First-principles data

the gas-phase reaction HfCpCl3 → HfCl3 + Cp
functional: a collision-limit estimate on PBE0-D3(BJ) with Lindemann falloff
remark: not checked against measurements
log10 of an upper bound on the rate constant in s⁻¹ at 300 °C, in 100 Pa of N₂: -19.4

gas-phase reaction CH2CHNCCH2 → CH2CN + CH2CH
functional: a collision-limit estimate on ωB97M-V//PBE0-D3(BJ) with Lindemann falloff
remark: not checked against measurements
log10 of an upper bound on the rate constant in s⁻¹ at 300 °C, in 100 Pa of N₂: -7.5

the gas-phase reaction CH2CNCCH → CHCNC + CH2
functional: a collision-limit estimate on PBE0-D3(BJ) with Lindemann falloff
remark: not checked against measurements; the products need a change of spin
log10 of an upper bound on the rate constant in s⁻¹ at 300 °C, in 100 Pa of N₂: -20.0